First-principles data

According to PET-MAD, by classical dynamics, Be4AlO4N (R-3m, no. 166) (temperature: 2400) has a mean αL (300–2400 K) from uMLIP molecular dynamics of 13.5 ×10⁻⁶ K⁻¹.